Calculated properties

DFT-r2SCAN predicts that lonsdaleite Ge (initially hexagonal diamond) has a softest optical mode frequency at q = 0 (negative if unstable) of 58.14 cm^-1, an isotropic average of the lattice thermal conductivity tensor at 300 K of 48.78 W m⁻¹ K⁻¹, a κ_L (⊥ c, 300 K) of 50.24 W m⁻¹ K⁻¹, a κ_L along the c axis at 300 K of 45.85 W m⁻¹ K⁻¹ and a Tr(κ_L)/3 at 300 K with zero isotopic mass variance of 55.38 W m⁻¹ K⁻¹. Measurements on Ge (cubic, Fd-3m) find a thermal conductivity of 0.586 W/(cm K) (300 K). Measurements on Ge (diamond, Fd-3m) find a thermal conductivity of 0.6 W/(cm K) (300 K). Measurements on Ge (phase not stated) find a thermal conductivity of 60 W/(m K) (300 K, n-type, resistivity 1.89e-6 ohm m).
DFT-PBEsol predicts that MgZn4Se3Te2 (Cm) (-2% biaxial strain in the (001) plane) (remark: doubtful) has a direction-averaged optical dielectric constant of 7.462 and a directionally averaged long-wavelength refractive index of 2.732.
r²SCAN+D3(BJ) gives BI3 (P63/m) (at 4 GPa) (remark: without LO-TO splitting) an ω_max(Γ) of 707 cm^-1.
r²SCAN+rVV10 predicts that Al6P2AsSb3 (P3m1) has a m_h* (harmonic average over directions) of 0.299 mₑ.